At the Stillinger-Weber (force field) level, Cd4Hg2S4TeSe (No. 1) shows a cell volume per atom of 27 Å^3/atom.
At the GAM level, Mg6NPSb2 (No. 225) shows a cell volume per atom of 20 Å^3/atom.